When Nb3Ta2Mo2 (R-3m, #166) is calculated with PET-OMAD-S (machine-learned potential), the elastic stiffness c44 is 59.05 GPa, the Hill-averaged Poisson ratio is 0.380, the polycrystalline P-wave velocity is 4.594 km s⁻¹, the polycrystalline shear wave velocity is 2.022 km s⁻¹ and the elastic Debye temperature θ_D is 265.1 K. We ran PET-OMat-S (machine-learned potential) on ordered CdSe0.2Te0.8 (R3m, #160) and found that its elastic stiffness c44 is 11.76 GPa, its Hill-averaged Poisson ratio is 0.333, its polycrystalline P-wave velocity is 3.147 km s⁻¹, its polycrystalline shear wave velocity is 1.574 km s⁻¹ and its elastic Debye temperature θ_D is 160.7 K. When La2AuAl7 (P-4m2) is calculated with MACE-MPA-0 (machine-learned potential), the elastic stiffness c44 is 29.38 GPa, the Hill-averaged Poisson ratio is 0.319, the polycrystalline P-wave velocity is 4.914 km s⁻¹, the polycrystalline shear wave velocity is 2.534 km s⁻¹ and the elastic Debye temperature θ_D is 307.1 K. We ran MACE-MPA-0 (machine-learned potential) on Y2NO (R-3m, #166) and found that its elastic stiffness c44 is 96.69 GPa, its Hill-averaged Poisson ratio is 0.228, its polycrystalline P-wave velocity is 6.735 km s⁻¹, its polycrystalline shear wave velocity is 4.000 km s⁻¹ and its elastic Debye temperature θ_D is 542.0 K. When Hf3C2N (P-3m1, #164) is calculated with SevenNet-0 (machine-learned potential), the elastic stiffness c44 is 145.8 GPa, the Hill-averaged Poisson ratio is 0.280, the polycrystalline P-wave velocity is 5.786 km s⁻¹, the polycrystalline shear wave velocity is 3.198 km s⁻¹ and the elastic Debye temperature θ_D is 459.8 K. We ran PET-OMAD-S (machine-learned potential) on YFe2Si2 (I4/mmm) and found that its elastic stiffness c44 is 88.12 GPa, its Hill-averaged Poisson ratio is 0.270, its polycrystalline P-wave velocity is 6.450 km s⁻¹, its polycrystalline shear wave velocity is 3.619 km s⁻¹ and its elastic Debye temperature θ_D is 492.0 K. We ran PET-OMat-S (machine-learned potential) on HfPdTe4 (P-3m1, #164) and found that its elastic stiffness c44 is 7.99 GPa, its Hill-averaged Poisson ratio is 0.268, its polycrystalline P-wave velocity is 2.307 km s⁻¹, its polycrystalline shear wave velocity is 1.300 km s⁻¹ and its elastic Debye temperature θ_D is 140.1 K. We ran MACE-MPA-0 (machine-learned potential) on Mg2ZrPt3 (P4/mmm, #123) and found that its elastic stiffness c44 is 73.42 GPa, its Hill-averaged Poisson ratio is 0.381, its polycrystalline P-wave velocity is 3.546 km s⁻¹, its polycrystalline shear wave velocity is 1.554 km s⁻¹ and its elastic Debye temperature θ_D is 203.5 K. When BaZn2SiSn (I4mm) is calculated with SevenNet-0 (machine-learned potential), the elastic stiffness c44 is 12.98 GPa, the Hill-averaged Poisson ratio is 0.371, the polycrystalline P-wave velocity is 3.265 km s⁻¹, the polycrystalline shear wave velocity is 1.478 km s⁻¹ and the elastic Debye temperature θ_D is 172.3 K. When Cr2Zn (I4/mmm, #139) is calculated with PET-OMat-S (machine-learned potential) (remark: not the ground state; doubtful: the cell is unstable against strain in DFT), the elastic stiffness c44 is 28.69 GPa, the Hill-averaged Poisson ratio is -0.337, the polycrystalline P-wave velocity is 2.964 km s⁻¹, the polycrystalline shear wave velocity is 2.345 km s⁻¹ and the elastic Debye temperature θ_D is 317.6 K. We ran EAM (force field) on MgTi2Pt3 (P4/mmm) (remark: doubtful: it relaxed to a cell whose proportions differ from the given one's by over 8%) and found that its elastic stiffness c44 is 37.84 GPa, its Hill-averaged Poisson ratio is 0.382, its polycrystalline P-wave velocity is 3.841 km s⁻¹, its polycrystalline shear wave velocity is 1.679 km s⁻¹ and its elastic Debye temperature θ_D is 221.4 K. When Ca3S2Te (P-3m1, #164) is calculated with PET-OMAD-S+D3(BJ) (machine-learned potential), the elastic stiffness c44 is 48.94 GPa, the Hill-averaged Poisson ratio is 0.232, the polycrystalline P-wave velocity is 5.434 km s⁻¹, the polycrystalline shear wave velocity is 3.210 km s⁻¹ and the elastic Debye temperature θ_D is 367.5 K.